VMo4Sn (Cmmm, #65) was studied in mBEEF (remark: doubtful: it includes the strain energy of another functional's geometry), where its energy of mixing ΔE_mix (reference states: Mo5Sn and V5Sn, both in space group Cmmm) equals -32.82 meV atom⁻¹.